When the hydrogen-fluorine pair (H(i)–F(O)) in monoclinic HfO2 (P2_1/c, no. 14) (charge +1, spin 1/2, on the O site with 3 Hf at a mean 2.08 Å, about C1 symmetry, nucleus: Hf with 7 O at 2.06 to 2.25 Å, 3.2 Å from the atom with the most spin) is calculated with DD-PBE0 on HSE06 geometries (remark: hardly checked against measurements for such a metal; this charge is never the stable one; the orbital term is left out, and may be large; the isotropic part lacks core polarization), the isotropic hyperfine coupling constant of ¹⁷⁷Hf is -17.6 MHz and the axial part (A∥ − A_iso)/2 of the ¹⁷⁷Hf hyperfine tensor is 5.73 MHz.